First-principles data

[r²SCAN] fresnoite (Ba₂TiSi₂O₈), ε_biax = +3% in the (001) plane: lattice parameter a = 8.808 angstrom, lattice parameter c = 5.057 angstrom, crystal density = 4.289 g/cm3, average nearest-neighbour interatomic distance = 1.803 angstrom, shortest bond length from Ti to its first coordination sphere = 1.687 angstrom, longest Ti bond length in the first coordination shell = 1.687 angstrom [experimental value: unstrained Ba2TiSi2O8 (fresnoite, P4bm): a = 8.52, c = 5.21 Å (single crystal, X-ray diffraction); unstrained Ba2TiSi2O8 (fresnoite, tetragonal, P4bm): density = 4.446 g/cm³ (single crystal)]
[r²SCAN] Co₂GeSi in P2₁, under uniaxial strain of -0.75% in the [100] direction: lattice parameter a = 4.443 angstrom, cell parameter along the b axis = 4.488 angstrom, lattice parameter c = 4.501 angstrom, crystal density = 8.089 g/cm3, average nearest-neighbour interatomic distance = 2.317 angstrom, shortest bond length from Ge to its first coordination sphere = 2.333 angstrom